Computed values

ZnGa3 (space group Pm-3m) by r²SCAN => formation energy 0.13 eV/atom
LiCuHfSe3 (space group Cmc21) by GGA-PBE => formation energy -1.01 eV/atom
Ta3SbS4Cl2 (space group C2/m) by optB86b-vdW => formation energy -1.11 eV/atom
Au5Cd8O2 (space group I4/mmm) by r²SCAN => formation energy -0.43 eV/atom
RbCu2TaS4 (space group Pbcm) by r²SCAN => formation energy -1.03 eV/atom
LaRh (space group Cmcm) by r²SCAN => formation energy -0.77 eV/atom; vs measured: formation enthalpy -113 kJ/mol (298 K, high temperature calorimetry)
BaPdP (space group P-6m2) by optB86b-vdW => formation energy -1.01 eV/atom
AuAsTe (space group Pca2_1) by r²SCAN => formation energy -0.05 eV/atom